a shorted capacitor of tetragonal (P42/nmc) ZrO2 (100) between Ta-ended TaN(111) electrodes, 8 cation planes thick, clamped to the polar phase's lattice, pseudocubic indices, fourfold axis in the plane along the polar phase's long axis, rock-salt TaN strained to fit the film, abrupt single-domain model by RPBE on r²SCAN+rVV10 geometries (remark: not checked against measurements; an electrode reconstructed; a band edge may be pinned at the Fermi level; an electrode reconstructed in the reference capacitor) -> interface and electrostatic-field part of the energy difference from the polar capacitor -0.19 J/m²